Computed values

Within AMSET without the carriers' screening of phonons (r2SCAN's bands fitted to HSE06's, with spin-orbit coupling), orthorhombic AgZnInTe₃ in C222 (temperature: 900, bands: hse06, carriers: electrons, doping: 19) is found to have a share of polar phonons in the pure crystal's scattering of electrons at 900 K of 92 %, a rate at which polar phonons scatter electrons in the pure crystal at 900 K of 60.7 per ps and a Seebeck coefficient with 10¹⁹ electrons per cm³ at 900 K by AMSET of -182 μV/K.
Within AMSET without the carriers' screening of phonons (r2SCAN's bands fitted to HSE06's, with spin-orbit coupling), tetragonal HgBeS₂ in I-42d is found to have a share of polar phonons in the pure crystal's scattering of electrons at 900 K of 98 %, a ratio of the best axis's peak power factor with electrons at 900 K by AMSET to the worst axis's at that doping of 1.6, a peak power factor with electrons at 900 K by AMSET along the best axis of 3.4 μW/(cm K²), a conductivity with 10¹⁹ electrons per cm³ at 900 K by AMSET of 28 S/cm and a mobility with 10¹⁹ electrons per cm³ at 900 K by AMSET of 18 cm²/(V s).